DFT results

compound & system & method & remark & ionization energy [eV] \\
\hline
PbAt2 & sheet & HSE06 & - & 6.36 \\
boron monoselenide (BSe) & sheet, bilayer, one layer rotated by 180°, Se directly above Se & rVV10 & - & 5.67 \\
MgSnSi2O6 & sheet & HSE12 & doubtful & 5.44 \\
chromium sulfide chloride (CrSCl) & sheet, bilayer, 0° twist, Cl atop Cl & HISS & doubtful & 8.50 \\
LaFI2 & sheet, 180°-twisted bilayer, I-on-F stacking & HSE06+D3 & - & 7.16 \\
ordered GaTe0.5Se0.5 & sheet, 180°-twisted bilayer with Se in the hollow position & PBEsol+D3(BJ) & doubtful & 4.77 \\
SnAt2 & sheet, bilayer, one layer rotated by 180°, At directly above At & r2SCAN & - & 5.39 \\
silicon disulfide (SiS2) & sheet & HSE12s & - & 7.09 \\
Ag2BrI & sheet, two layers, turned 180°, I over Ag & SCAN & doubtful & 6.33 \\